{"compound": "W at the (11-22)[1-100] symmetric tilt grain boundary in hcp Ru", "system": "dopant on Ru site, 1.06 dopant atoms/nm²", "method": "r²SCAN", "d_min(W-Ru) [angstrom]": 2.66, "Bader charge q_B of the W impurity [e]": 0.89, "segregation-induced normal expansion of the grain boundary, relative to the undecorated boundary [angstrom]": 0.01}
{"compound": "InGaZnO4", "space_group": "P2/m", "system": "interstitial O next to interstitial O, with its cations ordered, in its lowest form at each charge", "method": "HSE06", "remark": "the pair may not be bound; not checked against measurements", "lowest principal value of the force dipole tensor at defect charge q = +2, Fermi level at the top of the valence band (positive when it dilates the crystal) [eV]": 19.5, "middle eigenvalue of the elastic dipole tensor, charge state +2, E_F at the valence band maximum (positive for lattice expansion) [eV]": 27.6, "largest principal value of the elastic dipole tensor in charge state +2 with the Fermi level at the VBM (positive for lattice expansion) [eV]": 34.5}
{"compound": "hydroxylated monoclinic ZrO2(-111), with 4.5 bridging OH per nm²", "system": "reaction [C4H9S]* + Hf(NMe2)4 → NMe2* + [C4H9S]Hf(NMe2)3 (Hf(NMe2)4 = tetrakis(dimethylamido)hafnium) at a full inhibitor layer of butanethiol (bound by BuSH + OH* → C4H9S* + H2O; 3.0 per nm²), 1.33 nm² cell, gas at 10 Pa", "method": "transition-state theory on r2SCAN+rVV10", "remark": "not checked against measurements; in the adsorbed product the ligand only bridges to the surface; with estimated vibrations", "activation energy from the local Arrhenius slope for gaseous product desorption at 250 °C [eV]": 1.30, "log10(ν_des / s⁻¹) of the gaseous product at 250 °C": 24.5, "lg(k_des/s⁻¹) for gaseous product desorption, T = 250 °C": 11.9}
{"compound": "gamma-CuTi", "space_group": "P4/nmm, No. 129", "method": "HSE06", "remark": "not checked against measurements", "Sharvin conductance per unit area through the (001) plane [×10¹⁵ S/m²]": 0.405, "Sharvin conductance per unit area through the (100) plane [×10¹⁵ S/m²]": 0.683, "Sharvin conductance per unit area through the (110) plane [×10¹⁵ S/m²]": 0.643, "Sharvin conductance per unit area through the (101) plane [×10¹⁵ S/m²]": 0.646, "Sharvin conductance per unit area through the (111) plane [×10¹⁵ S/m²]": 0.624, "ballistic conductance per area, mean over all planes [×10¹⁵ S/m²]": 0.599}
{"compound": "β-Si3N4(0001) with 6.0 NH2 and 6.0 NH per nm²", "system": "N atom (in C10H24N3W; bonded to 2 C and W) of the adsorbed product of the step N-H* + W(NtBu)2(NMe2)2 → N-W(NtBu)2(NMe2)* + HNMe2, coverage 0.67 per nm²", "method": "r2SCAN on r2SCAN+rVV10 geometries", "remark": "the product may have lower forms", "ground-state partial charge on N from Bader analysis [e]": -1.25, "Q_Bader of N (final state, incl. core-hole charge) [e]": -1.18, "Bader electron gain ΔN of the adsorbate in response to core ionization (overestimates the transferred charge)": 0.18}
{"compound": "CsCl-structured RuSi(110) on both sides of 6.7 F atoms per square nanometre", "system": "stack order bottom → top, close-packed rows ∥", "method": "GGA-PBEsol", "remark": "the same calculation in r2SCAN missed its lab check; an idealized interface; the parted faces rebuild; a lower structure may exist", "work of separation along the weakest cleavage plane [J m-2]": 2.10}
{"compound": "the reaction Ni(CH2CHCH2)(Cp)* → Ni(cyclo[CCHCHCHCH])(CH2CHCH2)* + H* on Ni(111)", "method": "harmonic transition-state theory on RPBE//rev-vdW-DF2", "remark": "the reactant is unbound in this method, so this means little", "log10 k_fwd (s⁻¹) at 200 °C": 9.5, "log10 k_fwd (s⁻¹) at 300 °C": 10.1, "log10 k_fwd (s⁻¹) at 400 °C": 10.6}
{"compound": "hydroxylated α-cristobalite SiO2(101) with 4.9 single silanols per nm²", "system": "reaction O-Ru(C5H5)* + N2H4 → O-Ru(NHNH2)* + CpH (co-reactant's ligand exchange; following O-H* + RuCp2 → O-Ru(C5H5)* + CpH; the grafted Ru is bonded to one O and one OH of the surface), 1.63 nm² simulation cell", "method": "RPBE//r2SCAN+rVV10", "remark": "r2SCAN+rVV10 missed its lab check on barriers; a spin crossing wasn't calculated", "forward reaction barrier from the adsorbed state [eV]": 1.16, "E_TS − E(separated reactants) [eV]": 0.21, "ΔE‡_rev (referenced to an intermediate) [eV]": 0.63, "overall energy barrier including desorption (largest rise from any state to a later one) [eV]": 3.01}